Calculations on Ag2CuIn in P3m1 (+6.75% shear strain between [11-20] and [0001]) with PET-OMat-S (machine-learned potential) yield a total energy per atom referenced to zero strain of 8.502 meV per atom and a τ_shear of 2.123 GPa. Calculations on Ag3CuIn8 in C222 (-1.6% uniaxial strain along [100]) with r2SCAN meta-GGA (remark: doubtful) yield a total energy per atom referenced to zero strain of 0.889 meV per atom. With DFT (PBE), we obtain for palmierite-type Ba3Nb2O8 in R-3m (+4.5% uniaxial strain along [1-100], other dimensions held) a total energy per atom referenced to zero strain of 8.082 meV per atom and a uniaxial stress (tension positive) of 3.132 GPa. Calculations on beta-carborundum (+1% biaxial strain in the (001) plane) with PET-MAD-S 1.6 (machine-learned potential) yield a total energy per atom referenced to zero strain of 2.494 meV per atom and a half-trace of the in-plane stress tensor (compression negative) of 3.814 GPa. Calculations on ordered Sn0.5Si1.5GeC in Pm (+1.6% biaxial strain in the (010) plane) with SevenNet-0 (machine-learned potential) yield a total energy per atom referenced to zero strain of 4.442 meV per atom and a half-trace of the in-plane stress tensor (compression negative) of 2.648 GPa. Calculations on CN2Ti3 in P-3m1 (+3% shear strain between [0001] and [11-20]) with PET-OMAD-S (machine-learned potential) yield a total energy per atom referenced to zero strain of 5.343 meV per atom and a τ_shear of 6.019 GPa. Calculations on C2N2NbW3 in Pmm2 (+2% biaxial strain in the (001) plane, other dimensions held) with PET-OMat-S (machine-learned potential) yield a total energy per atom referenced to zero strain of 22.95 meV per atom and a half-trace of the in-plane stress tensor (compression negative) of 16.51 GPa. Calculations on Al2LuO6Y in P-3m1 (+2% biaxial strain in the (0001) plane) with MACE-MPA-0 (machine-learned potential) yield a total energy per atom referenced to zero strain of 5.862 meV per atom and a half-trace of the in-plane stress tensor (compression negative) of 3.883 GPa. With DFT (PBE), we obtain for NbO8Tl6V in Amm2 (-0.8% biaxial strain in the (001) plane) a total energy per atom referenced to zero strain of 0.493 meV per atom and a half-trace of the in-plane stress tensor (compression negative) of -0.311 GPa. With Stillinger-Weber (force field), we obtain for a 2D sheet of ordered W0.5Mo0.5S1.5Se0.5 (+1.6% uniaxial strain in its plane, at right angles to a shortest lattice vector, other dimensions held) a total energy per atom referenced to zero strain of 2.605 meV per atom and a uniaxial stress (tension positive) of 1.773 N/m. With DFT (PBEsol), we obtain for ordered Si0.5Ge0.25Sn0.25 in P-4m2 (-0.5% biaxial strain in the (110) plane) a total energy per atom referenced to zero strain of 0.519 meV per atom and a half-trace of the in-plane stress tensor (compression negative) of -0.629 GPa. With EAM (force field), we obtain for TaTiW6 in Pmmm (+0.8% biaxial strain in the (001) plane) a total energy per atom referenced to zero strain of 2.773 meV per atom and a half-trace of the in-plane stress tensor (compression negative) of 3.406 GPa. Calculations on C2Fe3 in I4/mmm (+1.5% biaxial strain in the (001) plane, other dimensions held) with MACE-MPA-0 (machine-learned potential) yield a total energy per atom referenced to zero strain of 5.637 meV per atom and a half-trace of the in-plane stress tensor (compression negative) of 6.362 GPa. Calculations on GeNiPt3Si3 in Pm (+1% uniaxial strain along [001]) with PET-OMat-S (machine-learned potential) yield a total energy per atom referenced to zero strain of 0.761 meV per atom and a uniaxial stress (tension positive) of 1.551 GPa. Calculations on SiGe in P3m1 (+2.4% uniaxial strain along [11-20]) with DFT (PBE) yield a total energy per atom referenced to zero strain of 5.340 meV per atom and a uniaxial stress (tension positive) of 3.183 GPa. With DFT (PBE), we obtain for ordered Mg0.5Cd0.5Se in P3m1 (+1.5% biaxial strain in the (11-20) plane, other dimensions held) a total energy per atom referenced to zero strain of 3.521 meV per atom and a half-trace of the in-plane stress tensor (compression negative) of 1.435 GPa.